DFT results

transition-state theory on HSE06-D3(BJ)//r2SCAN+rVV10 gives the reaction O-[C6H12BO2]* + MoO2Cl2 → O-MoOCl2(O[C6H12BO2])* at a full inhibitor layer of pinacolborane (bound by HBpin + H* → BC6H12O2* + H2; 2.8 per nm²) on amorphous SiO2 with 4.1 OH per nm² (1.45 nm² cell, gas at 10 Pa) (remark: not checked against measurements; an unconfirmed saddle; one patch of a glass that a learned potential made; the product can fall back, so it assumes a further step that takes 1 s; the reference layer relaxed to a lower form; the slab has a lower form; with estimated vibrations) a log10(r_net / s⁻¹) per site at 250 °C, competing reactions neglected of -12.8, a log10(r_net / s⁻¹) per site at 400 °C, competing reactions neglected of -12.9 and a log10(r_net / s⁻¹) per site at 550 °C, competing reactions neglected of -13.0.

transition-state theory on ωB97M-V//r2SCAN+rVV10 predicts that the reaction Mo(CO)6 → MoC6O6(NH2)* (in which the surface's Si-N bond parts, with what it took from the surface in brackets) at a full inhibitor layer of butanoic acid (bound by nPrCOOH + NH2* → C4H7O2* + NH3; 4.3 per nm²), less one molecule per cell, on amorphous Si₃N₄ with surface densities of 4.3 NH₂ and 4.3 NH per nm² (1.16 nm² cell, gas at 10 Pa) (remark: not checked against measurements; its edge-sharing tetrahedra may be unusually reactive; one patch of a glass that a learned potential made; the slab has a lower form; with estimated vibrations) has a log10(r_net / s⁻¹) per site at 150 °C, competing reactions neglected of -16.0, a log10(r_net / s⁻¹) per site at 250 °C, competing reactions neglected of -13.0 and a log10(r_net / s⁻¹) per site at 350 °C, competing reactions neglected of -11.9.